First-principles data

According to r2SCAN+rVV10, NiZrGe<sub>2</sub> [P4/nmm] has an average DOS within approximately ±0.2 eV of the Fermi level of 0.606 states/eV per atom. At the hybrid DFT (HSE06) level, ZrSi2CGe2 [Imm2] (remark: doubtful) shows an average DOS within approximately ±0.2 eV of the Fermi level of 0.239 states/eV per atom. At the DFT (LDA) level, Ir<sub>3</sub>Cu<sub>3</sub>V<sub>2</sub> [P-6m2] shows an average DOS within approximately ±0.2 eV of the Fermi level of 0.697 states/eV per atom. At the OFR2 level, Ru<sub>3</sub>Ta<sub>2</sub>Y [P4/mmm] shows an average DOS within approximately ±0.2 eV of the Fermi level of 0.720 states/eV per atom. According to MS2, ordered Zr<sub>0.5</sub>Ti<sub>0.5</sub>B<sub>2</sub> [Immm] has an average DOS within approximately ±0.2 eV of the Fermi level of 0.116 states/eV per atom. According to DFT (r2SCAN), Al<sub>3</sub>Cu<sub>2</sub>Ti [P4/mmm] has an average DOS within approximately ±0.2 eV of the Fermi level of 0.361 states/eV per atom, a polarization-averaged intraband plasma energy of 4.889 eV, a basal-plane Drude plasma energy ħω_p of 4.856 eV, a Drude plasma frequency for light polarized along c of 4.953 eV, an orientation-averaged ρλ product of 12.38 10⁻¹⁶ Ω m² and a resistivity–mean free path product in the basal plane of 12.91 10⁻¹⁶ Ω m². According to vdW-DF-cx, FeMn<sub>2</sub>Si [P4/mmm] (in the Mn<sub>2</sub>FeZn lattice) has an average DOS within approximately ±0.2 eV of the Fermi level of 1.064 states/eV per atom, an average band velocity magnitude at E<sub>F</sub> of 2.451 10⁵ m/s, a spin polarization ratio near the Fermi energy of -15.39 % and a maximum local spin moment of 2.075 μB. At the DFT (PBEsol) level, CaPtAgGe2 [I-4m2] shows an average DOS within approximately ±0.2 eV of the Fermi level of 0.464 states/eV per atom, an isotropic shear modulus μ (Hill approximation) of 28.27 GPa, an E<sub>Hill</sub> of 77.10 GPa, an elastic stiffness c11 of 141.2 GPa, an elastic stiffness c12 of 50.43 GPa and an elastic stiffness c13 of 81.24 GPa. At the MVS level, V<sub>2</sub>CoS<sub>6</sub> [C2/m] (in the MnV<sub>2</sub>S<sub>6</sub> lattice) shows an average DOS within approximately ±0.2 eV of the Fermi level of 0.413 states/eV per atom, a spin polarization ratio near the Fermi energy of 70.97 % and a maximum local spin moment of 0.624 μB. According to LDA (VWN), Ta2Nb [I4/mmm] has an average DOS within approximately ±0.2 eV of the Fermi level of 1.397 states/eV per atom and an average band velocity magnitude at E<sub>F</sub> of 4.861 10⁵ m/s. According to DFT (LDA), GaCo<sub>2</sub>Fe [Fm-3m] (biaxial ε<sub>∥</sub> = +0.8%, (001) plane) has an average DOS within approximately ±0.2 eV of the Fermi level of 0.351 states/eV per atom, an average band velocity magnitude at E<sub>F</sub> of 5.224 10⁵ m/s, a spin polarization ratio near the Fermi energy of 22.93 % and a maximum local spin moment of 2.845 μB. According to DFT (r2SCAN), Pb<sub>2</sub>CuNi [P-3m1] (in the NiCuSb<sub>2</sub> lattice) has an average DOS within approximately ±0.2 eV of the Fermi level of 0.431 states/eV per atom and an average band velocity magnitude at E<sub>F</sub> of 8.496 10⁵ m/s.